Calculations on gaseous Ru(OH) (name: hydroxoruthenium) with CCSD(T)//ωB97X-D3(BJ) (remark: not checked against measurements; a ground state's spin is unsure; not a one-electron transition, so may not be a spectrum's first strong band) yield a vertical detachment energy of the anion of 1.28 eV.